Calculated properties

At the AM05 level, V(K) (q = 0) (site 1 of 2) in K₃Ta₂PbO₉ [P-3m1] (30-atom cell, from the pure elements) (remark: doubtful: it includes the strain energy of another functional's geometry) shows a defect formation enthalpy ΔHf of 4.58 eV.
At the DFT-PBEsol level, Hᵢ (q = 0) in SnGe₆Si₉ [Pm] (32-atom cell, from the pure elements) shows a defect formation enthalpy ΔHf of 1.31 eV.
At the r2SCAN+SOC level, Cᵢ (q = 0) in Sc₂AgGa [Fm-3m] (32-atom cell, from the pure elements) (remark: doubtful: it includes the strain energy of another functional's geometry) shows a defect formation enthalpy ΔHf of 0.24 eV.
At the r2SCAN+D3(BJ) level, V(Se) (q = 0) in β-indium(II) selenide (32-atom cell, Se-rich) shows a defect formation enthalpy ΔHf of 2.73 eV.
At the optB88-vdW level, Cᵢ (q = 0) in PtCu₃Zn₄ [Pmma] (32-atom cell, from the pure elements) (remark: doubtful: it includes the strain energy of another functional's geometry) shows a defect formation enthalpy ΔHf of 3.14 eV.
At the MS2 level, V(Si) (q = 0) in GeSiO₄ [P-42₁m] (24-atom cell, from the pure elements) (remark: doubtful: it includes the strain energy of another functional's geometry) shows a defect formation enthalpy ΔHf of 14.48 eV.
At the DFT-PBEsol level, a neutral Al-on-Cu antisite (site 2 of 3) in Ti5Cu3Al2 [P3m1] (40-atom cell, from the pure elements) shows a defect formation enthalpy ΔHf of -0.73 eV.
At the PET-OMAD-S (machine-learned potential) level, Mgᵢ (q = 0) in D019 Mg₃Y (24-atom cell, Y-rich) shows a defect formation enthalpy ΔHf of 1.71 eV.
At the DFT-r2SCAN level, V(Si) (q = 0) in Y₂Rh₃Si [R-3m] (24-atom cell, from the pure elements) shows a defect formation enthalpy ΔHf of 3.54 eV.
At the DFT-HSE06 level, V(C) (q = 0) (next to 6 Hf) in TiHf₂NbC₄ [R3m] (32-atom cell, from the pure elements) (remark: doubtful: it includes the strain energy of another functional's geometry) shows a defect formation enthalpy ΔHf of 1.40 eV.
According to SG4, Si(Ti) (q = 0) in Fe₄TiSi₃ [P4/mmm] (32-atom cell, from the pure elements) has a defect formation enthalpy ΔHf of 0.68 eV.
At the PET-OMat-S (machine-learned potential) level, V(Os) (q = 0) in caesium hexachloroosmate(IV) [Fm-3m] (36-atom cell, from the pure elements) shows a defect formation enthalpy ΔHf of 4.45 eV.